Simulation summary

When holes in HgCdS2 (P3m1) is calculated with r2SCAN with spin–orbit coupling (remark: The undoped crystal's own electrons and holes change the coefficient by 10 μV/K or more up to 10¹⁸ per cm³ at 600 K and up to 10¹⁹ at 900 K, and the second set's often at heavier doping and lower temperature too. Those values, of which some even have their sign reversed, hang on the gap, and on giving electrons and holes the same relaxation time. r2SCAN usually makes a gap too narrow. HSE06 gives these bands a gap of 1.17 eV), the Seebeck coefficient at 900 K (doping 1e+18 per cm³) is -139 μV/K, the Seebeck coefficient at 900 K (doping 1e+19 per cm³) is 449 μV/K, the Seebeck coefficient at 900 K (doping 1e+20 per cm³) is 320 μV/K and the Seebeck coefficient at 900 K (doping 1e+21 per cm³) is 148 μV/K.

We ran HSE06 with spin–orbit coupling on n-type carriers in MgSr3Sb2O9 (No. 164) and found that its Seebeck coefficient at 900 K (doping 1e+18 per cm³) is -483 μV/K, its Seebeck coefficient at 900 K (doping 1e+19 per cm³) is -288 μV/K and its Seebeck coefficient at 900 K (doping 1e+20 per cm³) is -118 μV/K.

When holes in Nb6SrO16 (No. 38) is calculated with r2SCAN with spin–orbit coupling, the Seebeck coefficient at 900 K (doping 1e+18 per cm³) is 773 μV/K, the Seebeck coefficient at 900 K (doping 1e+19 per cm³) is 575 μV/K, the Seebeck coefficient at 900 K (doping 1e+20 per cm³) is 377 μV/K and the Seebeck coefficient at 900 K (doping 1e+21 per cm³) is 188 μV/K.

We ran r2SCAN with spin–orbit coupling on holes in Bi2Ba3O6 (No. 139) (remark: The undoped crystal's own electrons and holes change the coefficient by 10 μV/K or more up to 10¹⁸ per cm³ at 600 K and up to 10¹⁹ at 900 K, and the second set's often at heavier doping and lower temperature too. Those values hang on the gap, and on giving electrons and holes the same relaxation time. r2SCAN usually makes a gap too narrow. HSE06 gives these bands a gap of 1.01 eV) and found that its Seebeck coefficient at 900 K (doping 1e+18 per cm³) is 221 μV/K, its Seebeck coefficient at 900 K (doping 1e+19 per cm³) is 310 μV/K and its Seebeck coefficient at 900 K (doping 1e+20 per cm³) is 144 μV/K.

We ran r2SCAN with spin–orbit coupling on holes in alpha-lanthanum disulfide (remark: The undoped crystal's own electrons and holes change the coefficient by 10 μV/K or more up to 10¹⁸ per cm³ at 900 K, and the second set's often at heavier doping and lower temperature too. Those values hang on the gap, and on giving electrons and holes the same relaxation time. r2SCAN usually makes a gap too narrow. HSE06 gives these bands a gap of 1.33 eV) and found that its Seebeck coefficient at 900 K (doping 1e+18 per cm³) is 560 μV/K, its Seebeck coefficient at 900 K (doping 1e+19 per cm³) is 492 μV/K, its Seebeck coefficient at 900 K (doping 1e+20 per cm³) is 295 μV/K and its Seebeck coefficient at 900 K (doping 1e+21 per cm³) is 102 μV/K.

We ran HSE06 with spin–orbit coupling on n-type carriers in AlGaZnO4 (No. 74) and found that its Seebeck coefficient at 900 K (doping 1e+18 per cm³) is -491 μV/K, its Seebeck coefficient at 900 K (doping 1e+19 per cm³) is -295 μV/K and its Seebeck coefficient at 900 K (doping 1e+20 per cm³) is -122 μV/K.

When n-type carriers in IrSiTe (No. 14) is calculated with r2SCAN with spin–orbit coupling (remark: The undoped crystal's own electrons and holes change the coefficient by 10 μV/K or more up to 10¹⁸ per cm³ at 900 K, and the second set's often at heavier doping and lower temperature too. Those values hang on the gap, and on giving electrons and holes the same relaxation time. r2SCAN usually makes a gap too narrow. HSE06 gives these bands a gap of 1.51 eV), the Seebeck coefficient at 900 K (doping 1e+18 per cm³) is -525 μV/K, the Seebeck coefficient at 900 K (doping 1e+19 per cm³) is -575 μV/K, the Seebeck coefficient at 900 K (doping 1e+20 per cm³) is -381 μV/K and the Seebeck coefficient at 900 K (doping 1e+21 per cm³) is -190 μV/K.

We ran HSE06 with spin–orbit coupling on n-type carriers in alpha-lithium amidoborane (LiBNH5) and found that its Seebeck coefficient at 900 K (doping 1e+18 per cm³) is -570 μV/K, its Seebeck coefficient at 900 K (doping 1e+19 per cm³) is -373 μV/K and its Seebeck coefficient at 900 K (doping 1e+20 per cm³) is -186 μV/K.

We ran r2SCAN with spin–orbit coupling on holes in silver arsenate (Ag3AsO4) (No. 161) (remark: The undoped crystal's own electrons and holes change the coefficient by 10 μV/K or more up to 10¹⁸ per cm³ at 300 K, up to 10²⁰ at 600 K and up to 10²⁰ at 900 K, and the second set's often at heavier doping and lower temperature too. Those values, of which some even have their sign reversed, hang on the gap, and on giving electrons and holes the same relaxation time. r2SCAN usually makes a gap too narrow. HSE06 gives these bands a gap of 1.40 eV) and found that its Seebeck coefficient at 900 K (doping 1e+18 per cm³) is -198 μV/K, its Seebeck coefficient at 900 K (doping 1e+19 per cm³) is -188 μV/K, its Seebeck coefficient at 900 K (doping 1e+20 per cm³) is 74 μV/K and its Seebeck coefficient at 900 K (doping 1e+21 per cm³) is 211 μV/K.

When holes in SnCuTm (No. 194) is calculated with HSE, the Seebeck coefficient at 900 K (doping 1e+18 per cm³) is -7 μV/K, the Seebeck coefficient at 900 K (doping 1e+19 per cm³) is -7 μV/K, the Seebeck coefficient at 900 K (doping 1e+20 per cm³) is -7 μV/K and the Seebeck coefficient at 900 K (doping 1e+21 per cm³) is -7 μV/K.

When holes in AuZnF5 (No. 2) is calculated with HSE06 with spin–orbit coupling, the Seebeck coefficient at 900 K (doping 1e+18 per cm³) is 789 μV/K, the Seebeck coefficient at 900 K (doping 1e+19 per cm³) is 591 μV/K, the Seebeck coefficient at 900 K (doping 1e+20 per cm³) is 393 μV/K and the Seebeck coefficient at 900 K (doping 1e+21 per cm³) is 195 μV/K.

We ran HSE06 with spin–orbit coupling on electrons in BiCuOTe (P4/nmm) and found that its Seebeck coefficient at 900 K (doping 1e+18 per cm³) is -47 μV/K, its Seebeck coefficient at 900 K (doping 1e+19 per cm³) is -75 μV/K, its Seebeck coefficient at 900 K (doping 1e+20 per cm³) is -189 μV/K and its Seebeck coefficient at 900 K (doping 1e+21 per cm³) is -99 μV/K.

We ran HSE06 with spin–orbit coupling on holes in Cs2LiVO4 (Cmc21) (remark: The holes are so heavy that they may hop rather than move in bands, which the calculation assumes) and found that its Seebeck coefficient at 900 K (doping 1e+18 per cm³) is 855 μV/K, its Seebeck coefficient at 900 K (doping 1e+19 per cm³) is 656 μV/K, its Seebeck coefficient at 900 K (doping 1e+20 per cm³) is 458 μV/K and its Seebeck coefficient at 900 K (doping 1e+21 per cm³) is 260 μV/K.

We ran HSE06 with spin–orbit coupling on electrons in Ag2CdGeS4 (Pna21) and found that its Seebeck coefficient at 900 K (doping 1e+18 per cm³) is -429 μV/K, its Seebeck coefficient at 900 K (doping 1e+19 per cm³) is -238 μV/K and its Seebeck coefficient at 900 K (doping 1e+20 per cm³) is -88 μV/K.

When n-type carriers in three-layer Aurivillius Ti3Bi2La2O12 is calculated with r2SCAN with spin–orbit coupling, the Seebeck coefficient at 900 K (doping 1e+18 per cm³) is -634 μV/K, the Seebeck coefficient at 900 K (doping 1e+19 per cm³) is -437 μV/K, the Seebeck coefficient at 900 K (doping 1e+20 per cm³) is -251 μV/K and the Seebeck coefficient at 900 K (doping 1e+21 per cm³) is -109 μV/K.

When holes in bismuth indate (BiInO3) (No. 54) is calculated with r2SCAN with spin–orbit coupling, the Seebeck coefficient at 900 K (doping 1e+18 per cm³) is 812 μV/K, the Seebeck coefficient at 900 K (doping 1e+19 per cm³) is 613 μV/K, the Seebeck coefficient at 900 K (doping 1e+20 per cm³) is 415 μV/K and the Seebeck coefficient at 900 K (doping 1e+21 per cm³) is 217 μV/K.

We ran r2SCAN with spin–orbit coupling on holes in AgZn2GaO4 (I-42m) (remark: The undoped crystal's own electrons and holes change the coefficient by 10 μV/K or more up to 10¹⁹ per cm³ at 600 K and up to 10²⁰ at 900 K, and the second set's often at heavier doping and lower temperature too. Those values, of which some even have their sign reversed, hang on the gap, and on giving electrons and holes the same relaxation time. r2SCAN usually makes a gap too narrow. HSE06 gives these bands a gap of 1.60 eV) and found that its Seebeck coefficient at 900 K (doping 1e+18 per cm³) is -202 μV/K, its Seebeck coefficient at 900 K (doping 1e+19 per cm³) is -190 μV/K, its Seebeck coefficient at 900 K (doping 1e+20 per cm³) is 246 μV/K and its Seebeck coefficient at 900 K (doping 1e+21 per cm³) is 257 μV/K.

When holes in E-phase NiTiSi is calculated with HSE06 with spin–orbit coupling, the Seebeck coefficient at 900 K (doping 1e+18 per cm³) is -16 μV/K, the Seebeck coefficient at 900 K (doping 1e+19 per cm³) is -16 μV/K, the Seebeck coefficient at 900 K (doping 1e+20 per cm³) is -8 μV/K and the Seebeck coefficient at 900 K (doping 1e+21 per cm³) is 51 μV/K.

We ran HSE06 with spin–orbit coupling on n-type carriers in InRh2Ta2Sb (No. 122) and found that its Seebeck coefficient at 900 K (doping 1e+18 per cm³) is -648 μV/K, its Seebeck coefficient at 900 K (doping 1e+19 per cm³) is -458 μV/K, its Seebeck coefficient at 900 K (doping 1e+20 per cm³) is -267 μV/K and its Seebeck coefficient at 900 K (doping 1e+21 per cm³) is -117 μV/K.

We ran r2SCAN with spin–orbit coupling on n-type carriers in ErSCl (No. 59) and found that its Seebeck coefficient at 900 K (doping 1e+18 per cm³) is -760 μV/K, its Seebeck coefficient at 900 K (doping 1e+19 per cm³) is -562 μV/K, its Seebeck coefficient at 900 K (doping 1e+20 per cm³) is -366 μV/K and its Seebeck coefficient at 900 K (doping 1e+21 per cm³) is -183 μV/K.

We ran r2SCAN with spin–orbit coupling on electrons in TlMo3Te3 (P63/m) (remark: The undoped crystal's own electrons and holes change the coefficient by 10 μV/K or more up to 10²⁰ per cm³ at 300 K, up to 10²¹ at 600 K and up to 10²¹ at 900 K, and the second set's often at heavier doping and lower temperature too. Those values, of which some even have their sign reversed, hang on the overlap, and on giving electrons and holes the same relaxation time. r2SCAN can close a real gap. HSE06 gives these bands no gap) and found that its Seebeck coefficient at 900 K (doping 1e+18 per cm³) is -2 μV/K, its Seebeck coefficient at 900 K (doping 1e+19 per cm³) is -2 μV/K, its Seebeck coefficient at 900 K (doping 1e+20 per cm³) is -3 μV/K and its Seebeck coefficient at 900 K (doping 1e+21 per cm³) is -21 μV/K.

We ran r2SCAN with spin–orbit coupling on holes in zinc selenide (ZnSe) (No. 160) and found that its Seebeck coefficient at 900 K (doping 1e+18 per cm³) is 659 μV/K, its Seebeck coefficient at 900 K (doping 1e+19 per cm³) is 461 μV/K, its Seebeck coefficient at 900 K (doping 1e+20 per cm³) is 269 μV/K and its Seebeck coefficient at 900 K (doping 1e+21 per cm³) is 113 μV/K.

We ran HSE06 with spin–orbit coupling on holes in NaCaSiO4H (No. 4) (remark: The holes are so heavy that they may hop rather than move in bands, which the calculation assumes) and found that its Seebeck coefficient at 900 K (doping 1e+18 per cm³) is 843 μV/K, its Seebeck coefficient at 900 K (doping 1e+19 per cm³) is 645 μV/K, its Seebeck coefficient at 900 K (doping 1e+20 per cm³) is 446 μV/K and its Seebeck coefficient at 900 K (doping 1e+21 per cm³) is 247 μV/K.

When n-type carriers in ScBiSr2O6 (No. 14) is calculated with HSE06 with spin–orbit coupling, the Seebeck coefficient at 900 K (doping 1e+18 per cm³) is -682 μV/K, the Seebeck coefficient at 900 K (doping 1e+19 per cm³) is -484 μV/K, the Seebeck coefficient at 900 K (doping 1e+20 per cm³) is -290 μV/K and the Seebeck coefficient at 900 K (doping 1e+21 per cm³) is -124 μV/K.

We ran HSE06 with spin–orbit coupling on holes in Ba2Lu2O5 (Ima2) and found that its Seebeck coefficient at 900 K (doping 1e+18 per cm³) is 682 μV/K, its Seebeck coefficient at 900 K (doping 1e+19 per cm³) is 484 μV/K, its Seebeck coefficient at 900 K (doping 1e+20 per cm³) is 289 μV/K and its Seebeck coefficient at 900 K (doping 1e+21 per cm³) is 120 μV/K.

We ran r2SCAN with spin–orbit coupling on n-type carriers in ZnHg2Te3 (No. 9) (remark: The undoped crystal's own electrons and holes change the coefficient by 10 μV/K or more up to 10¹⁸ per cm³ at 600 K and up to 10¹⁹ at 900 K, and the second set's often at heavier doping and lower temperature too. Those values hang on the gap, and on giving electrons and holes the same relaxation time. r2SCAN usually makes a gap too narrow. HSE06 gives these bands a gap of 0.38 eV) and found that its Seebeck coefficient at 900 K (doping 1e+18 per cm³) is -74 μV/K and its Seebeck coefficient at 900 K (doping 1e+19 per cm³) is -98 μV/K.

When n-type carriers in HgAg2GeTeSe3 (No. 8) is calculated with HSE06 with spin–orbit coupling, the Seebeck coefficient at 900 K (doping 1e+18 per cm³) is -175 μV/K, the Seebeck coefficient at 900 K (doping 1e+19 per cm³) is -164 μV/K and the Seebeck coefficient at 900 K (doping 1e+20 per cm³) is -96 μV/K.

We ran r2SCAN with spin–orbit coupling on holes in K2Cd2O3 (P21/c) (remark: The undoped crystal's own electrons and holes change the coefficient by 10 μV/K or more up to 10¹⁸ per cm³ at 900 K, and the second set's often at heavier doping and lower temperature too. Those values hang on the gap, and on giving electrons and holes the same relaxation time. r2SCAN usually makes a gap too narrow. HSE06 gives these bands a gap of 1.93 eV) and found that its Seebeck coefficient at 900 K (doping 1e+18 per cm³) is 442 μV/K, its Seebeck coefficient at 900 K (doping 1e+19 per cm³) is 592 μV/K, its Seebeck coefficient at 900 K (doping 1e+20 per cm³) is 399 μV/K and its Seebeck coefficient at 900 K (doping 1e+21 per cm³) is 210 μV/K.

When holes in GaCdDy (No. 189) is calculated with HSE, the Seebeck coefficient at 900 K (doping 1e+18 per cm³) is -22 μV/K, the Seebeck coefficient at 900 K (doping 1e+19 per cm³) is -22 μV/K, the Seebeck coefficient at 900 K (doping 1e+20 per cm³) is -19 μV/K and the Seebeck coefficient at 900 K (doping 1e+21 per cm³) is 31 μV/K.

When n-type carriers in SnGe2F8 (No. 12) is calculated with r2SCAN with spin–orbit coupling, the Seebeck coefficient at 900 K (doping 1e+18 per cm³) is -743 μV/K, the Seebeck coefficient at 900 K (doping 1e+19 per cm³) is -544 μV/K, the Seebeck coefficient at 900 K (doping 1e+20 per cm³) is -346 μV/K and the Seebeck coefficient at 900 K (doping 1e+21 per cm³) is -151 μV/K.

We ran HSE06 with spin–orbit coupling on electrons in K2AgTaS4 (Fddd) and found that its Seebeck coefficient at 900 K (doping 1e+18 per cm³) is -771 μV/K, its Seebeck coefficient at 900 K (doping 1e+19 per cm³) is -572 μV/K, its Seebeck coefficient at 900 K (doping 1e+20 per cm³) is -374 μV/K and its Seebeck coefficient at 900 K (doping 1e+21 per cm³) is -176 μV/K.

When holes in YAgS2 (P3m1) is calculated with r2SCAN with spin–orbit coupling, the Seebeck coefficient at 900 K (doping 1e+18 per cm³) is 770 μV/K, the Seebeck coefficient at 900 K (doping 1e+19 per cm³) is 572 μV/K, the Seebeck coefficient at 900 K (doping 1e+20 per cm³) is 374 μV/K and the Seebeck coefficient at 900 K (doping 1e+21 per cm³) is 184 μV/K.